orthorhombic antimony selenide, Ru_{Sb}, Wyckoff position 4c, coordinated by 5 Se at an average distance of 2.84 Å by r2SCAN+rVV10 (remark: this charge state isn't settled) => distance from the Ru atom to its nearest neighbour, Se (charge +2) 2.31 Å, displacement of the Ru atom from the lattice site (charge +2) 0.48 Å, distance from the Ru atom to its nearest neighbour, Se (charge +1) 2.35 Å, displacement of the Ru atom from the lattice site (charge +1) 0.36 Å, distance from the Ru atom to its nearest neighbour, Se (charge 0) 2.39 Å, displacement of the Ru atom from the lattice site (charge 0) 0.28 Å
MgZnSe2 (P-4m2, tetragonal), Ru_{Zn}, atomically ordered alloy by HSE => distance from the Ru atom to its nearest neighbour, Se (charge +2) 2.35 Å, displacement of the Ru atom from the lattice site (charge +2) 0.01 Å, distance from the Ru atom to its nearest neighbour, Se (charge +1) 2.40 Å, displacement of the Ru atom from the lattice site (charge +1) 0.15 Å, distance from the Ru atom to its nearest neighbour, Se (charge 0) 2.53 Å, displacement of the Ru atom from the lattice site (charge 0) 0.00 Å